Simulation summary

Within DFT (r2SCAN), an O atom (bonded to 2 In and 1 Ga at 1.83 to 2.20 Å) in amorphous In-Ga-Zn-O (In:Ga:Zn = 3:2:1) (defect-free quenched configuration #5) (remark: such values missed their lab check; a learned potential made the glass) is found to have a quadrupole coupling C_Q of ¹⁷O of 5.09 MHz and a field-gradient asymmetry η of 0.69.